Task: estimate the sX-LDA result for the (11-20) surface plane of trigonal La2LuScO6 in P3m1 (7.4 Å slab).
Answer: CBM depth below vacuum 1.24 eV

Task: estimate the TM result for Nb substituting for Zr in Zr3InC in Pm-3m (16.7% Nb).
Answer: DOS within ~0.4 eV of EF 0.603 states/eV per atom

Q: What does DFT-r2SCAN give for Sn_Ga in cubic NbCr4Ga in F-43m (substitution level 1/4)?
A: The DOS within ~0.4 eV of EF is 0.565 states/eV per atom.

Task: estimate the DFT-PBEsol result for monoclinic MgRuO4 in P21/c.
Answer: minimum optical phonon frequency ω_min at the Γ point (imaginary modes negative) 135.2 1/cm

Q: What does HSEsol give for a sheet of Mo4Se7S in R3m (1 layer) (remark: doubtful)?
A: The ionisation energy is 5.72 eV.

Task: estimate the HISS result for the (010) surface plane of orthorhombic FeCo5Al6 in Cmmm (18.0 Å slab) (remark: doubtful: it includes the strain energy of another functional's geometry).
Answer: surface energy σ 2.86 J/m^2

Task: estimate the HISS+SOC result for HfSnGe2O8 in Cmmm.
Answer: conduction-band effective mass 0.33 mₑ

Q: What does HISS give for a sheet of ZrSn3S7Se in Pm (1 layer)?
A: The ionisation energy is 7.17 eV.

Q: What does DFT-HSE06 give for monoclinic Ba2As5P in Cm?
A: The volume is 27.5 Å³ per atom.

Q: What does SCAN+rVV10 give for Nb_Si in B20 NiSi (substitution level 1/16)?
A: The DOS within ~0.4 eV of EF is 0.398 states/eV per atom.

Q: What does DFT-PBEsol give for Pd_Si× in rhombohedral Mg2Pd3Si in R-3m (24-atom supercell, elemental reference states)?
A: The formation enthalpy is 1.97 eV.

Q: What does DFT-HSE06 give for the (001) surface plane of clinopyroxene CaZnGe2O6 in C2/c (5.2 Å slab)?
A: The calculated electronic band gap is 4.02 eV.

Q: What does DFT-PBEsol give for the (100) surface of BeCN2 in I-4m2 (11.8 Å film)?
A: The CBM depth below vacuum is 2.38 eV.

Q: What does r2SCAN+rVV10 give for hexagonal La2AsSb in P63/mmc?
A: The volume is 32.6 Å³ per atom.

Task: estimate the DFT-r2SCAN result for the (010) surface of MoNiB2 in P21/m (6.0 Å film).
Answer: surface energy σ 3.20 J/m^2

Task: estimate the DFT-PBEsol result for a (110) slab of MgIr8 (approximately 12 Å thick, {100} in cubic notation, with platinum replacing the outermost iridium).
Answer: vacuum work function 5.43 eV